At the rVV10 level, Ga8TeSe7 [No. 156] (uniaxial [11-20] strain of +0.75%) shows a strain energy of 0.339 meV per atom and an applied uniaxial stress (σ > 0 for tension) of 0.543 GPa.

At the SevenNet-0 (machine-learned potential) level, Mg6SO3Se2 [P1] (+1% biaxial strain in the (100) plane) shows a strain energy of 1.385 meV per atom and a mean in-plane normal stress in the tension-positive convention of 1.221 GPa.

According to GGA-PBEsol, KCuO [No. 139] ((001) biaxial strain, ε_∥ = +3%, ε_⊥ = 0) has a strain energy of 8.777 meV per atom and a mean in-plane normal stress in the tension-positive convention of 2.232 GPa.

According to SOGGA, BaSi2 [P4332] (-2.4% biaxial strain in the (001) plane) has a strain energy of 8.422 meV per atom and a mean in-plane normal stress in the tension-positive convention of -2.296 GPa.